{"compound": "MgGeAl2In2O8", "space_group": "Cm", "method": "BLYP", "remark": "doubtful: it includes the strain energy of another functional's geometry", "formation energy [eV/atom]": -2.07}
{"compound": "ZrMgN2", "space_group": "P3m1, no. 156", "method": "PBEsol", "formation energy [eV/atom]": -1.39}
{"compound": "Hf4Ga2GeC", "space_group": "P-3m1", "method": "PBEsol", "formation energy [eV/atom]": -0.56}
{"compound": "ordered Ge0.5Sn0.5Hf3C3", "space_group": "R3m, no. 160", "method": "PBEsol", "formation energy [eV/atom]": -0.07}
{"compound": "Ga2BaGeO6", "space_group": "R3, no. 146", "system": "ordering with R3 symmetry, 33% of pairs unlike", "method": "r2SCAN", "formation energy [eV/atom]": -2.20}
{"compound": "Tl2IrSbO8", "space_group": "Cmmm, no. 65", "method": "MACE-MPA-0 (machine-learned potential)", "formation energy [eV/atom]": -1.01}
{"compound": "Hf3Sc5O8", "space_group": "R-3m, no. 166", "method": "r2SCAN+rVV10", "remark": "doubtful: it includes the strain energy of another functional's geometry", "formation energy [eV/atom]": -2.86}
{"compound": "AlInCoRh", "space_group": "F-43m, no. 216", "method": "HSE06", "remark": "doubtful: it includes the strain energy of another functional's geometry", "formation energy [eV/atom]": -0.41}
{"compound": "GaW2C", "space_group": "R3m, no. 160", "method": "LDA", "formation energy [eV/atom]": 0.00}
{"compound": "Bi2SrO4", "space_group": "C2/m, no. 12", "method": "r2SCAN", "remark": "doubtful: it includes the strain energy of another functional's geometry", "formation energy [eV/atom]": -1.88}
{"compound": "Ge4TeF6", "space_group": "R3", "method": "rev-vdW-DF2", "formation energy [eV/atom]": -1.70}
{"compound": "CaGaGe", "space_group": "P63/mmc", "method": "r2SCAN", "formation energy [eV/atom]": -0.62}